Formula; Symmetry; Case; Method; Density of states within about 0.4 eV of the Fermi energy [states/eV per atom]
LaRh3; #166; at 12 GPa; r²SCAN; 0.813